Calculated properties

[r2SCAN+D3(BJ)] Al3ScS4F4 (P3m1, no. 156), fixed Al3GaS4F4 cell: bulk modulus B0 = 40 GPa